First-principles data

Compound  Space group  Case  Functional  Net magnetic moment [μB/atom]
TlMnCl<sub>3</sub> (thallium manganese trichloride)  Pnma, orthorhombic  (001) surface plane, 21.7 Å slab  PBEsol  1.0